At the r²SCAN+rVV10 level, an F atom (in ClF, which has no bond to the surface; bonded to Cl) of reacted ClF3 (split into ClF (with no bond to the surface), CH3F (with CH3 from the slab, with no bond to the surface) and F (on Si)) on Si(111), with one CH3 on each top Si atom (coverage 0.87 per nm²) (remark: other products may be lower) shows a bond length F-Cl of 1.66 Å and a height above the adsorbate-free surface's top heavy atom of 2.8 Å.